Simulation summary

MnSnSb in Fmmm, 119Sn Mössbauer spectrum by r²SCAN -> Sn isomer shift relative to CaSnO$_3$ or SnO$_2$ 2.46 mm/s, Sn quadrupole splitting 1.17 mm/s, V$_{zz}$ at the Sn nucleus -14.1 ×10²¹ V/m², EFG asymmetry parameter η at the Sn site 0.10
MgIr$_4$Zn$_2$Sn in P4/mmm, 119Sn Mössbauer resonance by r²SCAN -> Sn isomer shift relative to CaSnO$_3$ or SnO$_2$ 1.04 mm/s, Sn quadrupole splitting -0.13 mm/s, V$_{zz}$ at the Sn nucleus 1.54 ×10²¹ V/m², EFG asymmetry parameter η at the Sn site 0.00
Sc$_2$SnSe in Pmmn, 119Sn Mössbauer resonance by r²SCAN -> Sn isomer shift relative to CaSnO$_3$ or SnO$_2$ 1.97 mm/s, Sn quadrupole splitting -0.95 mm/s, V$_{zz}$ at the Sn nucleus 10.8 ×10²¹ V/m², EFG asymmetry parameter η at the Sn site 0.59
Ni6Cu5Sn in Cmmm, 119Sn Mössbauer spectrum by r²SCAN -> Sn isomer shift relative to CaSnO$_3$ or SnO$_2$ 1.39 mm/s, Sn quadrupole splitting 0.51 mm/s, V$_{zz}$ at the Sn nucleus -6.12 ×10²¹ V/m², EFG asymmetry parameter η at the Sn site 0.10
Tl2InSn2Cl7 in Imm2, 119Sn Mössbauer spectrum by r2SCAN+rVV10 -> Sn isomer shift relative to CaSnO$_3$ or SnO$_2$ 3.79 mm/s, Sn quadrupole splitting 1.15 mm/s, V$_{zz}$ at the Sn nucleus -13.7 ×10²¹ V/m², EFG asymmetry parameter η at the Sn site 0.26
ilmenite cadmium metastannate in R$\bar{3}$, 119Sn Mössbauer resonance by r²SCAN -> Sn isomer shift relative to CaSnO$_3$ or SnO$_2$ 0.22 mm/s, Sn quadrupole splitting -0.32 mm/s, V$_{zz}$ at the Sn nucleus 3.82 ×10²¹ V/m², EFG asymmetry parameter η at the Sn site 0.00
CeIrSn in P-62m, 119Sn Mössbauer spectrum by r²SCAN -> Sn isomer shift relative to CaSnO$_3$ or SnO$_2$ 1.70 mm/s
SrSnCl$_4$ in I$\bar{4}$m2, 119Sn Mössbauer resonance by r2SCAN+rVV10 -> Sn isomer shift relative to CaSnO$_3$ or SnO$_2$ 4.30 mm/s, Sn quadrupole splitting 0.08 mm/s, V$_{zz}$ at the Sn nucleus -0.93 ×10²¹ V/m², EFG asymmetry parameter η at the Sn site 0.00
Ag$_2$In$_6$Sn in C2/m, 119Sn Mössbauer resonance by r²SCAN -> Sn isomer shift relative to CaSnO$_3$ or SnO$_2$ 2.38 mm/s, Sn quadrupole splitting -0.84 mm/s, V$_{zz}$ at the Sn nucleus 10.0 ×10²¹ V/m², EFG asymmetry parameter η at the Sn site 0.33
SrCaSn in Pnma, 119Sn Mössbauer resonance by r²SCAN -> Sn isomer shift relative to CaSnO$_3$ or SnO$_2$ 1.79 mm/s, Sn quadrupole splitting 0.20 mm/s, V$_{zz}$ at the Sn nucleus -2.16 ×10²¹ V/m², EFG asymmetry parameter η at the Sn site 0.97
BaSnS$_3$ in Pnma, 119Sn Mössbauer resonance by r2SCAN+rVV10 -> Sn isomer shift relative to CaSnO$_3$ or SnO$_2$ 1.16 mm/s, Sn quadrupole splitting 0.72 mm/s, V$_{zz}$ at the Sn nucleus -8.34 ×10²¹ V/m², EFG asymmetry parameter η at the Sn site 0.51
SrMg$_6$Sn$_2$ in P4/mmm, 119Sn Mössbauer resonance by r²SCAN -> Sn isomer shift relative to CaSnO$_3$ or SnO$_2$ 2.05 mm/s, Sn quadrupole splitting -1.35 mm/s, V$_{zz}$ at the Sn nucleus 16.3 ×10²¹ V/m², EFG asymmetry parameter η at the Sn site 0.00